First-principles data

Q: What does r2SCAN give for the bcc-Mo Σ11[1-10](113) STGB with Ru impurities (substitutional (Mo replaced), solute loading 3.04 atoms per nm²)?
A: The nearest-neighbour Ru–Mo spacing (minimum) is 2.45 Å, the Bader-analysis charge state of the ruthenium solute (negative = electrons gained) is -1.00 e and the expansion normal to the boundary relative to the clean boundary is -0.06 Å.